Calculated properties

gaseous GaMe2(NMe2), name: (dimethylamido)dimethylgallium by binary-encounter-Bethe (BEB) theory on Hartree-Fock orbitals with an ωB97M-V threshold (remark: this method missed its lab check) -> maximum total ionisation cross section by electron impact 16.9 Å²
gaseous Al(iBu), name: isobutylaluminium by binary-encounter-Bethe (BEB) theory on G0W0 levels//ωB97X-D3(BJ) (remark: this method missed its lab check) -> maximum total ionisation cross section by electron impact 16.0 Å²
gaseous MgClBr, name: bromochloromagnesium by binary-encounter-Bethe (BEB) theory on Hartree-Fock orbitals with an ωB97M-V threshold (remark: this method missed its lab check) -> maximum total ionisation cross section by electron impact 9.90 Å²
gaseous PdCp(allyl), name: (allyl)(cyclopentadienyl)palladium by binary-encounter-Bethe (BEB) theory on G0W0 levels//ωB97X-D3(BJ) (remark: not checked against measurements) -> maximum total ionisation cross section by electron impact 27.9 Å², electron energy at the ionization cross section maximum 72 eV